First-principles data

- ordered Zr0.25Hf0.75N (space group C2/m, no. 12), in the unit cell of ZrTi3N4: DFT (r2SCAN) density of states N(E) averaged over approximately EF ± 0.2 eV 0.258 states/eV per atom